Computed values

We ran Boltzmann equation in r²SCAN on CuTeY2 [Cmcm] (remark: without scattering by electrons; metallic, and in good metals electrons carry most of the heat; the lattice part leaves out scattering by electrons, so may be too high) and found that its lattice thermal conductivity anisotropy ratio κ_max/κ_min at room temperature (BTE, r2SCAN) is 2.75, its lowest directional κ_L at room temperature (r2SCAN, phonon BTE) is 1.46 W/mK and its avg. lattice thermal conductivity (LTC) at room temperature with the r2SCAN meta-GGA is 2.89 W/mK.

When Ba3Ga4 [Immm] is calculated with r²SCAN+rVV10 (remark: the magnetic order is undecided), the magnetic moment is 0.04 μB per atom.

When Ag5Ca2 [Ibam] is calculated with isotropic Eliashberg theory in r²SCAN, the isotropic Migdal–Eliashberg critical temperature is 0.0 K.

When Sc2SiTe [P63/mmc] (temperature: 300, grain: 20) is calculated with hybrid DFT (HSE06), the four-phonon scattering fraction for heat-carrying phonons at room temperature (BTE, HSE06) is 6.1 % and the phonon mean free path at 50% cumulative lattice thermal conductivity at room temperature (BTE, HSE06) is 33.8 nm.